We ran GGA-PBEsol on a random distribution of Sb on the Si sublattice of NiSi (nickel monosilicide) (Pnma, #62) (24% of Si sites, equivalent to 12.0 per 100 total lattice sites) (remark: a cell changed shape, which a film might not allow) and found that its root-mean-square displacement of the atoms from their lattice sites is 0.22 Å and its largest principal strain against the perfect crystal at equal volume (in any cell, uncertain by up to 2 points) is 4.7 %.
When anti-site disordering in Hf$_2$Si (dihafnium silicide) (I4/mcm, #140) (long-range order parameter S = 0.74, with 1 fully ordered and 0 fully disordered) is calculated with GGA-PBEsol, the root-mean-square displacement of the atoms from their lattice sites is 0.29 Å and the largest principal strain against the perfect crystal at equal volume (in any cell, uncertain by up to 2 points) is 1.4 %.
When randomly located nitrogen interstitial defects (N_i) in AlIr (Pm-3m, #221) (11.8 per 100 host sites, initial site from a DFT search) is calculated with GGA-PBEsol (remark: the interstitials may not be on their most stable site; many interstitials left their starting site; not fully relaxed), the root-mean-square displacement of the atoms from their lattice sites is 0.28 Å, the largest principal strain against the perfect crystal at equal volume (in any cell, uncertain by up to 2 points) is 1.9 %, the mean number of Al neighbors of an interstitial is 2.6 and the mean number of Ir neighbors of an interstitial is 2.2.
We ran GGA-PBEsol on anti-site disordering in Ni$_3$Al (trinickel aluminide) (Pm-3m, #221) (long-range order parameter S = 0.90 (S = 1 fully ordered, S = 0 fully random), ferromagnetic starting moments) and found that its root-mean-square displacement of the atoms from their lattice sites is 0.06 Å and its largest principal strain against the perfect crystal at equal volume (in any cell, uncertain by up to 2 points) is 1.3 %.
We ran GGA-PBEsol on randomly located oxygen interstitial defects (O_i) in AlMo$_3$ (Pm-3n, #223) (12.0 defects per 100 lattice sites) and found that its root-mean-square displacement of the atoms from their lattice sites is 0.21 Å, its largest principal strain against the perfect crystal at equal volume (in any cell, uncertain by up to 2 points) is 0.8 %, its mean number of Al neighbors of an interstitial is 1 and its mean number of Mo neighbors of an interstitial is 3.5.
When a random distribution of Mg on the Ti sublattice of TiSi$_2$ (titanium disilicide) (Fddd, #70) (36% of Ti sites, equivalent to 11.9 per 100 total lattice sites) is calculated with GGA-PBEsol, the root-mean-square displacement of the atoms from their lattice sites is 0.11 Å and the largest principal strain against the perfect crystal at equal volume (in any cell, uncertain by up to 2 points) is 1.0 %.
When randomly placed interstitial O atoms in CoSi (P213) (12.0 per 100 lattice sites, begun with parallel moments) is calculated with GGA-PBEsol (remark: a cell changed shape, which a film might not allow; not fully relaxed), the root-mean-square displacement of the atoms from their lattice sites is 0.32 Å, the largest principal strain against the perfect crystal at equal volume (in any cell, uncertain by up to 2 points) is 3.1 %, the mean number of Si neighbors of an interstitial is 2 and the mean number of Co neighbors of an interstitial is 2.
When a random distribution of Br on the Mo sublattice of Mo (molybdenum) (Im-3m, #229) (3.0 defects per 100 lattice sites) is calculated with GGA-PBEsol, the root-mean-square displacement of the atoms from their lattice sites is 0.03 Å and the largest principal strain against the perfect crystal at equal volume (in any cell, uncertain by up to 2 points) is 0.1 %.